Computed values

Ba4MgZr5O15 (space group No. 65) | GGA-PBE | heat of formation: -3.12 eV per atom
Pb2HfTiO6 (space group No. 123) | r²SCAN | heat of formation: -2.61 eV per atom
FeNi3Si4 (space group No. 146) | SevenNet-l3i5 (machine-learned potential) | heat of formation: -0.50 eV per atom
Y2C2N4O (space group No. 15) | MACE-MPA-0 (machine-learned potential) | heat of formation: -1.31 eV per atom
Ru4BiP (space group No. 99) | rev-vdW-DF2 (remark: doubtful: it includes the strain energy of another functional's geometry) | heat of formation: 0.25 eV per atom
BiAsTe (space group No. 156) | r2SCAN+D3(BJ) (remark: doubtful: it includes the strain energy of another functional's geometry) | heat of formation: -0.03 eV per atom
Ba2SnRuO6 (space group No. 225) | r²SCAN | heat of formation: -2.19 eV per atom
TaNb2N3 (space group No. 8) | PET-OMat-S+D3(BJ) (machine-learned potential) | heat of formation: -1.24 eV per atom
Mo3VS8 (space group No. 44) | PBE+D3(BJ) | heat of formation: -1.01 eV per atom
GaBNP (space group No. 156) | SevenNet-0 (machine-learned potential) | heat of formation: -0.33 eV per atom
KSn2Br5 (space group No. 140) | r²SCAN | heat of formation: -1.25 eV per atom
VMnCoGa (space group P-43m) | GGA-PBE | heat of formation: -0.30 eV per atom
Ag2CuNbO4 (space group No. 187) | MACE-MPA-0 (machine-learned potential) | heat of formation: -1.05 eV per atom
Ti2CS2 (space group No. 139) | r2SCAN+rVV10 | heat of formation: -0.96 eV per atom
Ir3Cu3Al2 (space group No. 166) | GGA-PBEsol (remark: doubtful: it includes the strain energy of another functional's geometry) | heat of formation: -0.11 eV per atom
Li18Si3Ge5 (space group No. 156) | PET-OMat-S (machine-learned potential) | heat of formation: -0.31 eV per atom
Cd3ZnS4 (space group No. 156) | LDA | heat of formation: -0.72 eV per atom
Hf2CSi (space group No. 59) | GGA-PBE | heat of formation: -0.67 eV per atom
MgCd3ZnTe5 (space group No. 8) | optB86b-vdW (remark: doubtful: it includes the strain energy of another functional's geometry) | heat of formation: -0.47 eV per atom
CsSrF3 (space group R-3c) | LAK | heat of formation: -3.76 eV per atom
CuSbOSe (space group R3m) | WC | heat of formation: -0.40 eV per atom
Co4GeSi3 (space group No. 146) | GGA-PBE | heat of formation: -0.47 eV per atom
SiWN2 (space group No. 156) | GGA-PBE | heat of formation: -0.56 eV per atom
Sc3InAl4N8 (space group No. 166) | GGA-PBEsol (remark: doubtful: it includes the strain energy of another functional's geometry) | heat of formation: -1.36 eV per atom